Simulation summary

TbNiAl$_{2}$ intermetallic in Cmcm, #63, (0 0 1)-oriented surface, 6.8 Å thick layer / PBEsol+U+SOC (remark: doubtful: it includes the strain energy of another functional's geometry) / surface energy: 1.85 J/m²
HgAg$_{2}$GeS$_{3}$Se(0 1 0) surface in Cm, #8, 4.0 Å thick layer / PET-OMat-S (machine-learned potential) / surface energy: 0.29 J/m²
PtAu8 in I4/mmm, (001) surface, 4.1 Å film / MACE-MPA-0 (machine-learned potential) / surface energy: 0.99 J/m²
Y$_{2}$ZnAl intermetallic in Fm-3m, #225, (1 1 0)-oriented surface, 10.0 Å thick layer / SevenNet-0 (machine-learned potential) / surface energy: 0.87 J/m²
Cs2PbF2Cl2 in I4/mmm, (100) surface, 7.3 Å film / PBEsol / surface energy: 0.22 J/m²
Au$_{2}$Cu$_{2}$SnBi intermetallic in I4mm, #107, (1 0 0)-oriented surface, 6.3 Å thick layer / MACE-MPA-0 (machine-learned potential) / surface energy: 0.62 J/m²
ordered In$_{0.2}$Al$_{0.8}$P$_{0.2}$As$_{0.8}$(0 1 0) surface in Cm, #8, 8.1 Å thick layer / optB86b-vdW (remark: doubtful: it includes the strain energy of another functional's geometry) / surface energy: 0.86 J/m²
Zr2Ti2N3 in C2/m, (001) surface, 5.1 Å film / MACE-MPA-0 (machine-learned potential) / surface energy: 1.83 J/m²
AgZnInSe$_{3}$ (silver zinc indium selenide) in Cm, #8, (0 1 0)-oriented surface, 8.3 Å thick layer / SevenNet-0 (machine-learned potential) / surface energy: 0.23 J/m²
MnFe$_{2}$Ni intermetallic in R-3m, #166, (11-20)-oriented surface, 7.3 Å thick layer / r2SCAN (remark: doubtful) / surface energy: 2.04 J/m²
LuScO$_{3}$ (lutetium scandium oxide) in Pnma, #62, (1 0 0)-oriented surface, 8.4 Å thick layer / PBEsol / surface energy: 1.41 J/m²
Ni$_{5}$As (nickel arsenide) in C2/m, #12, (1 1 0)-oriented surface, 12.2 Å thick layer / LDA (VWN) (remark: doubtful: it includes the strain energy of another functional's geometry) / surface energy: 2.04 J/m²